3R-Ta₂CS₂, r2SCAN structure | HSE06 + Boltzmann transport with a constant mean free path (remark: the same calculation in r2SCAN missed its lab check; without dispersion, so weakly bound layers or chains may lie too far apart; so anisotropic that a polycrystal's value can lie far from the mean; numerically unsure, as it hardly conducts in one direction) | apparent carrier density from the size of the mean Hall coefficient at 295 K 1.62 ×10²² cm⁻³
monoclinic ZrO₂, Os replacing Zr, net spin 2 μB at charge 0 and 1 μB at charge -1 | DFT-HSE06 (remark: the host also self-traps holes; such energies were too low in their lab check) | vertical emission energy if radiative (hole capture at charge -1) 2.72 eV | vertical photoionization energy (hole release from charge 0) 4.39 eV
pair of neutral S and Ag atoms in vacuum, lowest electronic state found, relative to the separate atoms | scalar-relativistic CCSD(T) (remark: not checked against measurements) | interaction energy (2 Å apart) -1.499 eV | interaction energy (2.2 Å apart) -2.087 eV
low-density a-InGaZnO₄ (ρ = 5.24 g/cm³), O atom (bonded to 3 In and 1 Ga at 1.97 to 2.20 Å), defect-free, quenched sample 1 | LAK on r2SCAN geometries (remark: such values missed their lab check; a learned potential made the glass) | quadrupole coupling C_Q of ¹⁷O -3.04 MHz